When Y3HfZr2P6 (space group #12) is calculated with BEEF-vdW, the formation energy is -1.5 eV per atom.

We ran DFT-PBEsol on LaCuGa2Al (space group #119) and found that its formation energy is -0.5 eV per atom.